DFT results

[HSE06+D3] Ti6BS13Cl in R3, no. 146: formation energy = -1.26 eV/atom
[r2SCAN+rVV10] Mo7Tc2Pb in P4/nmm, no. 129: formation energy = 0.05 eV/atom
[HSE06] Y2HfS5 in C2/m, no. 12: formation energy = -2.08 eV/atom
[r²SCAN] Ag12RhWO8(PO4)2 in F23, no. 196: formation energy = -0.92 eV/atom